{"compound": "monoclinic HfO2 (-111) surface after fluorination (18.3 × 10¹⁴ F atoms/cm²)", "system": "surface F atom (bonded to 2 Hf; level with the adsorbate-free surface's top heavy atom; one of 2 alike) beside intact adsorbed HfCp(NMe2)3, adsorbed at a surface density of 0.76 × 10¹⁴ per cm²", "method": "PBEsol ΔSCF on r2SCAN+rVV10 geometries", "remark": "its lab check passed, but had no case like this; the surface is metastable, as it has a lower form; a bond of the surface opens", "F 1s binding energy (referenced to the vacuum level of the adsorbate-free surface, calibrated to one measured line) [eV]": 692.87}